DFT results

LaF3(0001) slab, ligand transfer F* + SOCl2 → Cl* + SOFCl, which hands Cl to a top La atom (originally bonded to 9 F), 1.33 nm² cell
functional: r2SCAN+rVV10
d(Cl–La) of the new bond in the product: 2.92 Å